Calculated properties

r2SCAN run on LiTcO3 [R3c] finished: largest hopping integral in the frontier d bands = 0.399 eV, on-site energy spread within the frontier d manifold = 0.23 eV, frontier d-electron bandwidth W = 3.11 eV, dimensionality of the network of ions linked by large transfer integrals = 3
r2SCAN run on 3R-NbSe₂ finished: largest hopping integral in the frontier d bands = 0.860 eV, on-site energy spread within the frontier d manifold = 2.24 eV, frontier d-electron bandwidth W = 5.21 eV, dimensionality of the network of ions linked by large transfer integrals = 2